## Sr3Cu2Zn2Sb4 (P-3m1)
MACE-MPA-0 (machine-learned potential) results
lowest ω_opt(Γ) (< 0 if imaginary): 29.37 cm⁻¹

## Ag2UO4 (I4/mmm)
DFT (PBEsol) results
lowest ω_opt(Γ) (< 0 if imaginary): 36.53 cm⁻¹